r2SCAN and HSE06 gives NaCuF3 (space group P21/c) a ν of the strongest IR band of 463 cm⁻¹, a maximum IR mode intensity of 155 km/mol, a total IR intensity of 951 km/mol and a wavenumber of the highest-lying longitudinal polar phonon of 585 cm⁻¹.
r²SCAN gives Cs2Al2O(AsO4)2 (space group P-1) a ν of the strongest IR band of 849 cm⁻¹, a maximum IR mode intensity of 1573 km/mol, a total IR intensity of 7530 km/mol and a wavenumber of the highest-lying longitudinal polar phonon of 1078 cm⁻¹.